At the HISS level, Sc2PdPt8Bi in I4/mmm (far pair) (remark: doubtful: it includes the strain energy of another functional's geometry) shows a pairwise interaction energy ΔE_int (positive = repulsive) of -0.056 eV.
According to PET-OMAD-S (machine-learned potential), Zr₅TaCoGa₂ in #8 (pair in the close arrangement) has a pairwise interaction energy ΔE_int (positive = repulsive) of 0.339 eV.
According to r2SCAN+rVV10, AgPd11Cu4B2 in P4/mmm (middle pair) (remark: doubtful) has a pairwise interaction energy ΔE_int (positive = repulsive) of 0.172 eV.
At the HISS level, Ir₁₄PtAl₃ in #6 (pair in the close arrangement) (remark: doubtful: it includes the strain energy of another functional's geometry) shows a pairwise interaction energy ΔE_int (positive = repulsive) of 0.149 eV.
According to SCAN+rVV10, Ti7AgC8 in Fmmm (close pair) (remark: doubtful: it includes the strain energy of another functional's geometry) has a pairwise interaction energy ΔE_int (positive = repulsive) of -0.074 eV.
At the HSE06+D3(BJ) level, Ta₆GeSe₁₁ in #189 (pair in the close arrangement) (remark: doubtful: it includes the strain energy of another functional's geometry) shows a pairwise interaction energy ΔE_int (positive = repulsive) of -0.683 eV.
According to TM, Ga15Al9Se12P2S10 in Cm (close pair) (remark: doubtful: it includes the strain energy of another functional's geometry) has a pairwise interaction energy ΔE_int (positive = repulsive) of -1.009 eV.
At the r2SCAN+SOC level, Zr₄IrPt₇Ag₄ in #71 (intermediate pair) (remark: doubtful: it includes the strain energy of another functional's geometry) shows a pairwise interaction energy ΔE_int (positive = repulsive) of 0.008 eV.